Simulation summary

[DFT-LDA] As4S4TeSe (space group Imm2) (remark: doubtful: it includes the strain energy of another functional's geometry): energy of mixing from As2S2Te and As2S2Se in the I41md structure = 3.628 meV/atom